Computed values

r²SCAN gives TaMoW2Co8 (space group P3m1) a Hill shear modulus of 144.4 GPa, a VRH-averaged elastic modulus E of 373.0 GPa, a single-crystal elastic constant C11 of 527.4 GPa, a single-crystal elastic constant C12 of 197.7 GPa, a single-crystal elastic constant C13 of 177.6 GPa and a single-crystal elastic constant C33 of 525.2 GPa.